First-principles data

According to r²SCAN, V3Fe2 (C2/m, no. 12) has a mean distance from the Fe site to its 12 nearest neighbours of 2.601 Å.
According to r²SCAN, FeAu5 (C2/m, no. 12) has a mean distance from the Fe site to its 12 nearest neighbours of 2.832 Å.